Calculated properties

r2SCAN meta-GGA predicts that SrInO6I (space group P312, No. 149) (on the lattice of RaInO6I) (remark: without LO-TO splitting) has a maximum zone-center phonon frequency (no LO-TO splitting) of 652 cm-1.
SOGGA gives LuSeF (space group Cmcm, No. 63) (remark: doubtful: it includes the strain energy of another functional's geometry) a total energy with respect to the P4/nmm structure of 13.91 meV atom⁻¹.
rVV10 predicts that Hf3TeSe2H3I3 (space group Cm, No. 8) has a m_h* (harmonic average over directions) of 0.765 m₀, a VRH shear modulus G of 21.66 GPa, an aggregate Young's modulus Y (VRH) of 54.92 GPa, an ω_max(Γ) of the simulation cell of 1017 cm-1, a mixing enthalpy with respect to R3m HfTeHI and R3m HfSeHI of 1.810 meV atom⁻¹ and a ν_VRH of 0.268.
optPBE-vdW gives HfZrSe2Te2 (space group Cm) (+1.5% biaxial strain in the (100) plane) a density of states within about 0.2 eV of the Fermi energy of 0.137 states/eV per atom, an E(ε) − E(0) of 3.358 meV atom⁻¹ and a direction-averaged in-plane stress σ_ip (positive for tension) of 1.287 GPa.